[PET-OMAD-S (machine-learned potential)] Zr5RuN5 (C2/m, #12): bulk modulus K = 216 GPa
[PBEsol] Ag5Ge (R32, #155): lowest zone-centre optic mode frequency (negative when imaginary) = 58.06 cm-1
[LDA] CsScMnI6 (P312), -1.5% biaxial strain in the (0001) plane: total magnetic moment per atom = 0.56 μB per atom
[r2SCAN-L] WSnSSe3 (Pm, #6): density of electronic states g(E) within roughly 0.2 eV on either side of the Fermi level = 0.245 states/eV per atom
[r2SCAN] MgTi3Fe4 (R-3m) (remark: doubtful): atomic volume = 14.2 Å³ per atom
[r2SCAN+D4] AlBa2O4 (I4/mmm, #139): density of electronic states g(E) within roughly 0.2 eV on either side of the Fermi level = 1.034 states/eV per atom
[WC] half-Heusler BiPdEr: density of electronic states g(E) within roughly 0.2 eV on either side of the Fermi level = 6.170 states/eV per atom, average v_F = 0.373 10⁵ m/s, spin polarization P close to the Fermi level = -94.48 %, largest atomic spin magnetic moment = 2.541 μ_B
[r2SCAN+D3(BJ)] ReTiV2S8 (Pm, #6): atomic volume = 17.6 Å³ per atom